Computed values

optB86b-vdW gives ZrMo2SiC4 in P3m1 a density of states within about 0.2 eV of the Fermi level of 0.344 states/eV per atom.

GGA-PBEsol predicts that Sc2HfRu2 in P-3m1 has a density of states within about 0.2 eV of the Fermi level of 0.631 states/eV per atom, a shear modulus (Hill average) of 39.12 GPa, a Young's modulus (Hill average) of 106.3 GPa, an elastic constant C11 of 190.8 GPa, an elastic constant C12 of 99.22 GPa and an elastic constant C13 of 102.9 GPa.

HSE gives Ir2Cd3 in P-3m1 (on the lattice of Ir2In3) a density of states within about 0.2 eV of the Fermi level of 0.383 states/eV per atom.

HISS predicts that SrAg2GaGe in Imm2 has a density of states within about 0.2 eV of the Fermi level of 0.318 states/eV per atom.

SCAN+rVV10 gives TiTa2WN4 in P3m1 a density of states within about 0.2 eV of the Fermi level of 0.241 states/eV per atom.

r²SCAN gives D022 TaNi3 in I4/mmm (-2.4% biaxial strain in the (001) plane) a density of states within about 0.2 eV of the Fermi level of 0.369 states/eV per atom, a mean Fermi velocity of 4.519 10⁵ m/s, an energy relative to the unstrained cell of 17.63 meV/atom and a mean in-plane stress, positive in tension of -10.06 GPa.

LAK predicts that dhcp Pd (-0.8% uniaxial strain along [11-20]) has a density of states within about 0.2 eV of the Fermi level of 2.278 states/eV per atom, a mean Fermi velocity of 2.159 10⁵ m/s, an energy relative to the unstrained cell of 0.100 meV/atom and a uniaxial stress, positive in tension of -0.070 GPa.

AM05 predicts that HfTi3P2 in I4mm has a density of states within about 0.2 eV of the Fermi level of 0.542 states/eV per atom.

r²SCAN gives ZnMoN2 in P63mc (+3% biaxial strain in the (10-10) plane, other dimensions held) a density of states within about 0.2 eV of the Fermi level of 0.036 states/eV per atom, an energy relative to the unstrained cell of 36.22 meV/atom and a mean in-plane stress, positive in tension of 16.98 GPa.

LDA (VWN) gives NiSn in P63/mmc (on the lattice of AuSn) a density of states within about 0.2 eV of the Fermi level of 0.830 states/eV per atom, a mean Fermi velocity of 4.946 10⁵ m/s and a largest spin moment on one atom of 0.000 μB.

HISS+SOC predicts that BaMg2AgAl in I4mm has a density of states within about 0.2 eV of the Fermi level of 0.460 states/eV per atom.

r2SCAN+rVV10+SOC gives IrZnCuGa in F-43m a density of states within about 0.2 eV of the Fermi level of 0.380 states/eV per atom and a mean Fermi velocity of 7.852 10⁵ m/s.

HSE gives InAu2Sb in Pm (+0.75% uniaxial strain along [010]) (remark: doubtful: it relaxed to a cell whose proportions differ from the given one's by over 8%) a density of states within about 0.2 eV of the Fermi level of 0.331 states/eV per atom, a mean Fermi velocity of 10.14 10⁵ m/s, an energy relative to the unstrained cell of 0.149 meV/atom and a uniaxial stress, positive in tension of 0.281 GPa.

GGA-PBEsol gives β-MoGe2 in I4/mmm (+1.5% shear strain between [001] and [100]) a density of states within about 0.2 eV of the Fermi level of 0.235 states/eV per atom, a mean Fermi velocity of 3.984 10⁵ m/s, an energy relative to the unstrained cell of 1.585 meV/atom and a shear stress of 2.308 GPa.

optB86b-vdW gives YRuAl2 in Cmcm (on the lattice of YCoAl2) a density of states within about 0.2 eV of the Fermi level of 0.677 states/eV per atom.

DFT-LDA gives TiTaNb2 in F-43m (on the lattice of TiTaW2) a density of states within about 0.2 eV of the Fermi level of 1.675 states/eV per atom and a mean Fermi velocity of 4.355 10⁵ m/s.